isolated neutral Co–Cu diatomic system, lowest electronic state found, spin-unrestricted | scalar-relativistic r2SCAN | total spin squared ⟨S²⟩ at an interatomic distance of 2 Å: 2.04